Computed values

1. m-HfO2 (110) slab in vacuum (P21/c, 8 cation layers), each surface carrying 3 added HF per 38 Å²: r2SCAN+rVV10 (remark: not checked against measurements) avg. bond length (cation layer no. 1 from the surface, top/bottom avg.) 2.096 angstrom, avg. bond length (cation layer no. 2 from the surface, top/bottom avg.) 2.118 angstrom, avg. bond length (cation layer no. 3 from the surface, top/bottom avg.) 2.127 angstrom, avg. bond length (cation layer no. 4 from the surface, top/bottom avg.) 2.126 angstrom
2. m-ZrO2 (111) slab in vacuum (P21/c, 5 cation layers), +1.5% in-plane biaxial strain, unpassivated: r2SCAN+rVV10 (remark: not checked against measurements) avg. bond length (cation layer no. 1 from the surface, top/bottom avg.) 2.119 angstrom, avg. bond length (cation layer no. 2 from the surface, top/bottom avg.) 2.148 angstrom, avg. bond length (cation layer no. 3 from the surface, top/bottom avg.) 2.149 angstrom
3. isolated slab with 5 metal-atom layers built from bulk P42/nmc Hf0.5Zr0.5O2 in the (101) orientation, Miller indices referred to a 3.6 × 3.6 × 5.2 Å cell, alternating Hf and Zr planes, 3 NH3 adsorbed per 45 Å² cell on each surface: r2SCAN+rVV10 (remark: not checked against measurements; it may have no barrier to the lower form; some molecules are loosely bound and turn easily; sensitive to the arrangement of H; only metastable) average nearest-neighbour bond length in cation plane 1 starting from the higher-vacuum-level face 2.133 angstrom, average nearest-neighbour bond length in cation plane 2 starting from the higher-vacuum-level face 2.127 angstrom, average nearest-neighbour bond length in cation plane 3 starting from the higher-vacuum-level face 2.140 angstrom, average nearest-neighbour bond length in cation plane 4 starting from the higher-vacuum-level face 2.127 angstrom, average nearest-neighbour bond length in cation plane 5 starting from the higher-vacuum-level face 2.131 angstrom